SrAu2O2 in I4_1/amd by HSE06 => lowest optical phonon at the zone centre (negative if imaginary) -118.1 cm⁻¹
MgHg2S3 in Immm by PET-OMAD-S (machine-learned potential) => lowest optical phonon at the zone centre (negative if imaginary) 51.39 cm⁻¹
KAuSe2 in P4/mbm, -3% biaxial strain parallel to (100), zero out-of-plane strain by r2SCAN => lowest optical phonon at the zone centre (negative if imaginary) 25.64 cm⁻¹, mean electronic relative permittivity 7.254, long-wavelength refractive index (mean over directions) 2.693
ZrZn5 in Cmmm by PET-OMat-S (machine-learned potential) => lowest optical phonon at the zone centre (negative if imaginary) 86.38 cm⁻¹